First-principles data

Crystal & Space group & Case & Theory & Remark & Result \\
\hline
amorphous SiO2 with 2.1 OSiMe3 and 2.1 OH per nm² & - & C atom (in C6H10; bonded to 2 C, and to C of the surface) of reacted 3-hexyne (turned into C7H13 (with CH3 from the slab, on Si)), coverage 0.69 per nm² & r2SCAN on r2SCAN+rVV10 geometries & one small patch, and a learned potential made the glass; the surface is metastable, as it has a lower form; other products may be lower & Bader effective charge of carbon in the ground state -0.10 e; Bader charge of C with the core hole (hole charge included) -1.16 e; adsorbate's uptake of Bader electrons in response to core ionisation (overstates the charge transfer) 0.66 \\
4H-SiC & P63mc & interstitial Ag, 4H polytype, charge +1 & r²SCAN & - & ⟨q$_{Bader}$⟩ over 3 C atoms at 2.1 Å from the defect centre -2.50 e; ⟨q$_{Bader}$⟩ over 3 Si atoms at 2.3 Å from the defect centre 2.60 e; ⟨q$_{Bader}$⟩ over 2 Si atoms at 2.4 Å from the defect centre 2.66 e; net Bader charge of one silicon atom located 2.5 Å from the centre of the defect 2.67 e; ⟨q$_{Bader}$⟩ over 3 C atoms at 2.5 Å from the defect centre -2.62 e; ⟨q$_{Bader}$⟩ over 3 C atoms at 3.7 Å from the defect centre -2.73 e \\